Computed values

At the HSE06 level, tetragonal As$_{3}$GeZr$_{2}$ (space group P$\bar{4}$m2) shows a lowest optical phonon at the zone centre (negative if imaginary) of 56.18 cm⁻¹.